First-principles data

According to a learned potential (on structures that it relaxed and DFT didn't), LuAlO3 (space group Pnma) (ion: Cu, by: interstitial, directions: 1) has a lowest barrier to long-range interstitial Cu migration from a machine-learned interatomic potential of 0.53 eV.
At the r2SCAN meta-GGA level, the (02-21) surface of Mg2BeZn3P4 (space group P-3m1) shows a surface formation energy of 0.54 J m⁻².
At the r2SCAN meta-GGA level, a V(Ni)^0 center in triclinic Ni7Pt4 (space group #2) shows a ΔM_tot per vacancy of -0.67 μ_B.
According to r2SCAN meta-GGA, orthorhombic CaEr2S4 (space group #62) has a modulus of rigidity (G) of 36 GPa and an E-modulus of 92 GPa.
At the HSEsol level, orthorhombic La4Cu2O4(SO4)Se2 (space group #68) shows a theoretical VBM–CBM gap of 2.97 eV.
According to r2SCAN meta-GGA, monoclinic Al2O3 (space group #15) has a ρ of 3.64 g/cm^3 and a cohesive energy of 6.42 eV/atom. Experiment gives Al2O3 (phase not stated) a density of 3.97 g/cm³ (298 K, fiber) and a cohesive energy of 3076 kJ/mol (298 K, standard enthalpy of atomisation).
According to r2SCAN+rVV10, Lu2Y2C3 (space group I-4) has a formation energy from the elements of -0.47 eV/atom.
According to r2SCAN meta-GGA, the (041) face of orthorhombic Sr3Cu2Ge3 (space group #63) has a work function of 2.74 eV.
According to r2SCAN meta-GGA, hexagonal RbIrO3 (space group #194) has a maximum local magnetic moment of 0.38 μ_B, a net magnetization of 0.01 T and a ferromagnetic stabilization energy relative to the lowest competing magnetic order of -4 meV per magnetic atom.
According to r2SCAN meta-GGA, orthorhombic BaYScTe4 (space group #62) has a ρ of 5.42 g/cm^3, an E_compound − E_competing phases of 4 meV/atom and a cohesive energy of 4.50 eV/atom.
At the r2SCAN+rVV10 level, monoclinic Cs2Nb3F9 (space group #12) shows an elongation of the Wulff polyhedron of 1.49, a particle flatness (Wulff model) of 1.25, an area fraction of the dominant facet family in the Wulff shape of 38 %, a surface energy weighted by Wulff facet area fractions of 0.22 J m⁻², a formation energy ΔEf for a 5 nm crystallite of -3.018 eV/atom and an ECS sphericity of 0.84.
According to r2SCANh, tetragonal CaPdO2 (space group #141) has a magnetic moment per atom of 0.00 μB/atom.
At the RPBE level, rhombohedral Pd3AuZn3In (space group #160) shows a RPBE-calculated hydrogen adsorption energy ΔE_H* of -0.07 eV, an adsorption energy of CO calculated with the RPBE functional of -0.75 eV and a DFT-RPBE adsorption energy of atomic hydrogen minus that of CO of 0.68 eV.
According to r2SCAN meta-GGA, monoclinic MnAl2O5 (space group #15) has a modulus of rigidity (G) of 139 GPa and an E-modulus of 347 GPa.
According to r2SCAN meta-GGA, Li2Sc3Zr5N9 (space group P2/m) has a modulus of rigidity (G) of 159 GPa and an E-modulus of 381 GPa.
According to r2SCAN meta-GGA, the (101) face of tetragonal Sc2ZrWOs4 (space group #123) has a surface formation energy of 2.85 J m⁻².
At the r2SCAN meta-GGA level, monoclinic Mn3Pd2Ge4 (space group #6) shows a maximum local magnetic moment of 4.10 μ_B, a net magnetization of 0.00 T, a magnitude of the spin polarization at the Fermi level of 0.00 % and a ferromagnetic stabilization energy relative to the lowest competing magnetic order of -6.5 meV per magnetic atom.
According to r2SCAN+rVV10, monoclinic CuAuBi3 (space group #11) has a theoretical VBM–CBM gap of 0.00 eV.
At the DD-r2SCANH with spin-orbit coupling level, cubic ordered Mg0.75Zn0.25O (space group #221) shows a smallest vertical gap relative to the band gap Eg, both from DD-r2SCANH of 1.07 eV.
According to PBEsol, at the ground state's structure, YAl2BO6 (space group P21/c) has a Ce(III) 5d level depth below EC (est.) of 0.64 eV.
According to the study of doping limits (r2SCAN+rVV10, against HSE06's band edges), tetragonal ordered Sn0.125Ge0.5Si0.375 (space group #121) has an EF − EV at the p-type doping limit of -1.44 eV and an n-type dopability limit below the conduction-band minimum (CBM) of -0.41 eV.
According to r2SCAN meta-GGA, a v(V)^0 center in tetragonal zircon BiVO4 (space group #141) (V-rich) has a formation energy E_f of 11.65 eV.
At the r2SCAN meta-GGA level, hexagonal TaMnGe (space group #189) shows a volume of 15.0 Å^3/atom.
According to HSE06 hybrid DFT, monoclinic K6FeSb5S12 (space group #5) has a theoretical Eg (direct) of 1.95 eV and a theoretical band gap with SOC of 1.92 eV.